At the PET-OMat-S (machine-learned potential) level, La4Co4AlGa [C2] shows an enthalpy of formation of -0.27 eV atom⁻¹.
According to GGA-PBEsol, Co3CuNi4 [No. 8] has an enthalpy of formation of 0.04 eV atom⁻¹.
At the r2SCAN meta-GGA level, Ni2Co2PtAl5 [No. 12] (fixed Ir2Co2PtAl5 cell) shows a net magnetic moment μ of 0.23 μB/atom.
At the GGA-PBEsol level, SrCu [R-3m] (+0.75% biaxial strain in the (0001) plane) shows a V/N of 29.9 Å³/atom.
According to AM05+SOC, Mo2CrNiN [P4/mmm] has a D(E) averaged from about 0.2 eV below to about 0.2 eV above EF of 1.054 states/eV per atom.
According to SevenNet-0 (machine-learned potential), CaGe2S3 [P-3m1] has an elastic stiffness c11 of -137.6 GPa, an elastic stiffness c12 of 307.6 GPa, an elastic stiffness c13 of 49.69 GPa, an elastic stiffness c33 of 73.65 GPa and an elastic stiffness c44 of -277.2 GPa.
At the HSE06 hybrid DFT level, Sn2GeS6 [No. 148] (under 3 GPa) shows a calculated Eg of 1.83 eV.
According to DD-r2SCANH, NbF5 [P4/n] (at 3 GPa) has a calculated Eg (direct) of 9.740 eV.